Simulation summary

formula; system; theory; remark; result
Ir(CH3C(O)CHC(CH2)O) adsorbed on Al/Ir-terminated IrAl(110); -; rev-vdW-DF2; -; "longest C–C bond in the adsorbed species 1.51 Å; longest C-O bond length in the adsorbate 1.38 Å"
Ni(iPr-amd)2 adsorbed on Al/Ni-terminated NiAl(110) precovered with 7.3 CH3 per nm²; 1.64 nm² cell, iPr-amd: N,N'-diisopropylacetamidinate; rev-vdW-DF2; -; "longest C–C bond in the adsorbed species 1.54 Å; longest Ni-N bond length in the adsorbate 1.95 Å; longest C-N bond length in the adsorbate 1.46 Å; Ni–C bond length in the adsorbate 2.36 Å"
cyclo[CH(SiI₂)CHCHCHCH] adsorbate on IrSi(011) with Si termination (axes b < a < c); -; rev-vdW-DF2; some starts fell apart, so it may be short-lived; longest C–C bond in the adsorbed species 1.56 Å
cyclo[CH₂CH₂CH₂CH₂CH₂CH₂CH₂CH₂] on Al-terminated θ-CuAl₂(001); -; rev-vdW-DF2; -; longest C–C bond in the adsorbed species 1.54 Å
Ta(CH₃C(CH₂)CH₃)(CH₃)₃Cl adsorbate on the Al-terminated Al₃Ta(110) slab; -; rev-vdW-DF2; -; "longest C–C bond in the adsorbed species 1.56 Å; Ta–Cl bond length in the adsorbate 2.61 Å"
Mo(CH2CHCH2)Cp(CO)2 adsorbed on Mo(110) precovered with 1.1 (Cp) per nm²; slab cell with a surface area of 1.75 nm²; rev-vdW-DF2; it may split as it lands; "longest C–C bond in the adsorbed species 1.50 Å; longest C-O bond length in the adsorbate 1.37 Å"
cyclo[CH(SiH3)CHCHCHCH] adsorbed on Co/Si-terminated CoSi(100); -; rev-vdW-DF2; some starts fell apart, so it may be short-lived; longest C–C bond in the adsorbed species 1.54 Å
NbCp(CO)4 adsorbed on Si-terminated NbSi2(10-12); -; rev-vdW-DF2; some starts fell apart, so it may be short-lived; "longest C–C bond in the adsorbed species 1.43 Å; longest C-O bond length in the adsorbate 1.26 Å"